PbSnTeSe [R3m] by r2SCAN+rVV10 -> mass density 7.26 g cm⁻³, decomposition energy (negative if stable) 25 meV atom⁻¹, cohesive energy 3.38 eV atom⁻¹
TlYS$_{2}$ [R$\bar{3}$m] by r2SCAN+rVV10 -> mass density 5.75 g cm⁻³, decomposition energy (negative if stable) -40 meV atom⁻¹, cohesive energy 4.94 eV atom⁻¹
Ir$_{2}$S$_{3}$ [Pbcn] by r²SCAN -> mass density 10.10 g cm⁻³, decomposition energy (negative if stable) -18 meV atom⁻¹, cohesive energy 5.13 eV atom⁻¹; vs lab value: density 10.2 g/cm³ (orthorhombic, 298 K), cohesive energy 5.06 eV per atom
K3Ba4Mn12Ga4As16 [P-3m1] by r²SCAN -> mass density 4.80 g cm⁻³, decomposition energy (negative if stable) 79 meV atom⁻¹, cohesive energy 3.44 eV atom⁻¹, total density of states (TDOS) at E$_{F}$ 0.09 per eV per atom
ErCo₂B₂ [I4/mmm] by r²SCAN -> mass density 8.95 g cm⁻³, decomposition energy (negative if stable) -37 meV atom⁻¹, total density of states (TDOS) at E$_{F}$ 0.30 per eV per atom
PbNb$_{2}$O$_{6}$ [Pbcn] by r²SCAN -> mass density 6.59 g cm⁻³, decomposition energy (negative if stable) 14 meV atom⁻¹, cohesive energy 6.23 eV atom⁻¹; vs lab value: PbNb2O6 (changbaiite, R3m): density 6.48 g/cm³
Cd$_{2}$ZnAsI$_{3}$ [Pm] by r2SCAN+rVV10 -> mass density 5.02 g cm⁻³, decomposition energy (negative if stable) 33 meV atom⁻¹, cohesive energy 2.17 eV atom⁻¹
Y$_{3}$Al$_{3}$V$_{2}$O$_{12}$ [Ia$\bar{3}$d] by r²SCAN -> mass density 4.71 g cm⁻³, decomposition energy (negative if stable) 4 meV atom⁻¹, cohesive energy 6.72 eV atom⁻¹
Na$_{2}$NiO$_{2}$ [Cmc2$_{1}$] by r2SCAN+U -> mass density 3.91 g cm⁻³, decomposition energy (negative if stable) -17 meV atom⁻¹
Au$_{4}$CdP$_{12}$ [P2$_{1}$/c] by r²SCAN -> mass density 6.37 g cm⁻³, decomposition energy (negative if stable) 61 meV atom⁻¹, cohesive energy 3.34 eV atom⁻¹
NaSr2Ge2 [P4/mbm] by r²SCAN -> mass density 3.80 g cm⁻³, decomposition energy (negative if stable) 65 meV atom⁻¹, cohesive energy 3.00 eV atom⁻¹, total density of states (TDOS) at E$_{F}$ 0.34 per eV per atom
Fe$_{2}$W$_{3}$O$_{8}$ [Cc] by r2SCAN+U -> mass density 8.86 g cm⁻³, decomposition energy (negative if stable) 79 meV atom⁻¹
Mn$_{3}$Al$_{2}$Si$_{4}$ [I4/mmm] by r2SCAN+rVV10 -> mass density 5.21 g cm⁻³, decomposition energy (negative if stable) 16 meV atom⁻¹, cohesive energy 4.43 eV atom⁻¹, total density of states (TDOS) at E$_{F}$ 0.07 per eV per atom
Sr4GeSiB4O14 [P1] by r²SCAN -> mass density 4.16 g cm⁻³, decomposition energy (negative if stable) 15 meV atom⁻¹, cohesive energy 6.24 eV atom⁻¹
AgAlP$_{2}$S$_{6}$ [P$\bar{3}$1c] by r2SCAN+rVV10 -> mass density 3.18 g cm⁻³, decomposition energy (negative if stable) -13 meV atom⁻¹, cohesive energy 3.78 eV atom⁻¹
BaCuZn$_{2}$ [R$\bar{3}$m] by GGA-PBEsol -> mass density 6.09 g cm⁻³, total density of states (TDOS) at E$_{F}$ 0.70 per eV per atom
CoNiCu2 [P-6m2] by r²SCAN -> mass density 9.18 g cm⁻³, decomposition energy (negative if stable) 103 meV atom⁻¹, cohesive energy 4.20 eV atom⁻¹, total density of states (TDOS) at E$_{F}$ 0.53 per eV per atom
K$_{2}$OsF$_{6}$ [P$\bar{3}$m1] by r2SCAN+rVV10 -> mass density 4.95 g cm⁻³, decomposition energy (negative if stable) -29 meV atom⁻¹, cohesive energy 4.30 eV atom⁻¹
DyAgSe$_{2}$ [I4$_{1}$md] by r2SCAN+rVV10 -> mass density 7.39 g cm⁻³, decomposition energy (negative if stable) 39 meV atom⁻¹; vs lab value: density 7.29 g/cm³ (tetragonal, AgYbS2 type, X-ray)
FeCo$_{2}$Ni$_{3}$ [Cmmm] by r²SCAN -> mass density 8.95 g cm⁻³, decomposition energy (negative if stable) 27 meV atom⁻¹, cohesive energy 4.75 eV atom⁻¹, total density of states (TDOS) at E$_{F}$ 0.69 per eV per atom
ordered MoAlGe$_{0.5}$Si$_{0.5}$ [P4mm] by r²SCAN -> mass density 6.51 g cm⁻³, cohesive energy 4.73 eV atom⁻¹, total density of states (TDOS) at E$_{F}$ 0.587 per eV per atom
Zr$_{3}$Mo$_{3}$SiC$_{5}$ [R3m] by r²SCAN -> mass density 7.30 g cm⁻³, decomposition energy (negative if stable) 54 meV atom⁻¹, cohesive energy 6.96 eV atom⁻¹, total density of states (TDOS) at E$_{F}$ 0.23 per eV per atom
Sc$_{3}$HfN$_{4}$ [Cmmm] by GGA-PBEsol -> mass density 6.86 g cm⁻³, decomposition energy (negative if stable) -4 meV atom⁻¹, total density of states (TDOS) at E$_{F}$ 0.15 per eV per atom
PtTe [R$\bar{3}$m] by r2SCAN+D4 -> mass density 10.98 g cm⁻³, total density of states (TDOS) at E$_{F}$ 0.486 per eV per atom